Calculated properties

formula & symmetry & method & remark & calculated extent of unoccupied surface states into the band gap [eV] & calculated in-gap extent of occupied surface states above the bulk VBM [eV] & calculated energy range of the band gap covered by surface states [eV] \\
\hline
CdZn2Se3 & Cc & a search for surface states (r2SCAN+rVV10) & may differ on a face or cut of like energy & 0.00 & 0.03 & 0.03 \\
corundum-type indium oxide & R-3c & a search for surface states (r2SCAN) & may differ on a face or cut of like energy & 0.00 & 0.36 & 0.36 \\